CaRuNiSi2(100) surface in I-4m2, 4.0 Å slab by DFT-HSE06 (remark: doubtful) → N(E) within ~0.2 eV of E_F 0.427 states/eV per atom
YCu4 in I4/mmm, (001) surface, 4.4 Å film by DFT (LDA) (remark: doubtful) → N(E) within ~0.2 eV of E_F 0.579 states/eV per atom
V4InC2Sb in P-6m2 by r2SCAN+SOC → N(E) within ~0.2 eV of E_F 0.687 states/eV per atom
Ca3PdNi(010) surface in P21/m, 4.2 Å slab by DFT-PBEsol → N(E) within ~0.2 eV of E_F 0.596 states/eV per atom
CrCo4 in I4/m by DFT-r2SCAN (remark: doubtful) → N(E) within ~0.2 eV of E_F 1.026 states/eV per atom, spin polarization P close to the Fermi level -60.24 %, highest spin moment of any atom 2.568 μB
Pt3Pd2Cu(10-10) surface in P-3m1, 9.4 Å slab by DFT (LDA) → N(E) within ~0.2 eV of E_F 1.594 states/eV per atom
Zr2N(001) surface in I41/amd, 11.9 Å slab by r2SCAN+SOC → N(E) within ~0.2 eV of E_F 0.479 states/eV per atom
NbCoSi(001) surface in P4/nmm, 12.3 Å slab by DFT-r2SCAN → N(E) within ~0.2 eV of E_F 0.445 states/eV per atom
quaternary Heusler MnRhCoSn by DFT (LDA) → N(E) within ~0.2 eV of E_F 0.346 states/eV per atom, ⟨v_F⟩ 5.270 10⁵ m/s, spin polarization P close to the Fermi level 51.14 %, highest spin moment of any atom 3.502 μB
MgLaPt in P4/nmm, (100) surface, 8.4 Å film by TM → N(E) within ~0.2 eV of E_F 0.713 states/eV per atom
Zr2AgIn in P4/mmm, (110) surface, 6.6 Å film by vdW-DF-C09 → N(E) within ~0.2 eV of E_F 0.975 states/eV per atom
NiAuSn2 in Pmmn by DFT-HSE06 → N(E) within ~0.2 eV of E_F 0.346 states/eV per atom